With N12, we obtain for S_Cl in trigonal cesium magnesium thallium chloride (CsMgTlCl₆) (P312, no. 149) (1/18 substitution) a total magnetic moment per cell of 1 μB and a maximum atom-resolved spin moment of 0.569 μB.
With r2SCAN, we obtain for Ir_Pt in L12 MnPt₃ (Pm3̄m, no. 221) (4.17% Ir doping) (remark: doubtful: differences from other cells or methods may come from unequal k-meshes, smearings or other settings) a total magnetic moment per cell of 34.69 μB.
With PBEsol, we obtain for Nb_Ta in cubic TaCoNiAl intermetallic (F4̄3m, no. 216) (1/8 substitution) a total magnetic moment per cell of 0.095 μB.
Calculations on Co_Li (site 2 of 2) in monoclinic lithium scandium rhodium oxide (Li₂ScRhO₄) (P2/m, no. 10) (1/8 substitution) with PBEsol yield a total magnetic moment per cell of 2.009 μB and a maximum atom-resolved spin moment of 2.168 μB.